Computed values

Formula	Symmetry	Method	Result	experimental value
O2 Se1	P2_12_12_1	r²SCAN+rVV10	ρ 4.02 g/cm³; cohesive energy Ec 3.50 eV/atom	O2 Se1 (selenolite, P42/mbc): density 4.16 g/cm³ (calculated from X-ray cell)
Al2 Be1 O4	Imma	r²SCAN	ρ 3.69 g/cm³; energy relative to the most stable decomposition products 85 meV atom⁻¹; cohesive energy Ec 6.34 eV/atom	Al2 Be1 O4 (olivine, Pnma): density 3.72 g/cm³ (298 K, X-ray)